First-principles data

- As2FeAlO6 [R3m]: PET-OMat-S (machine-learned potential) (remark: without LO-TO splitting) highest Γ-point phonon frequency 756 cm-1